First-principles data

formula; symmetry; system; functional; remark; result
Ca2Sc2CAs2; P-6m2, no. 187; under uniaxial strain of +1.2% in the [0001] direction; DFT-r2SCAN; doubtful: so small a gap may close between the k-points; computed band gap E_g 0.1 eV
IrCu2Al3; P4/mmm, no. 123; -; PET-OMat-S (machine-learned potential); without LO-TO splitting; ω_max(Γ) 361 1/cm
L12 LuAl3; -; biaxially strained by +2% in the (001) plane, cell otherwise fixed; DFT-PBEsol; -; "density of states N(E) averaged over approximately E_F ± 0.2 eV 0.364 states/eV per atom; ΔE vs. the undeformed cell 8.616 meV atom⁻¹; mean in-plane stress σ_∥ (positive = tensile) 3.800 GPa"
Ba2HfO4; I4/mmm, no. 139; under 8 GPa; DFT-PBE; -; atomic volume 16 Å³ per atom
CuPt-ordered Al0.5Ga0.5As; -; -; DFT-PBEsol; -; energy relative to the ordered P-4m2 structure -1.011 meV atom⁻¹
Cd3Zn3S5Se; Pmm2; -; RPBE; -; atomic volume 20 Å³ per atom
InTe (indium monotelluride); -; sheet, with the lattice vectors of InSe; HSE06@PBE; -; VBM depth below vacuum 5.3 eV
ordered AgAl0.5Ga0.5S2; I-4, no. 82; -; DFT-r2SCAN; -; computed band gap E_g 2.0 eV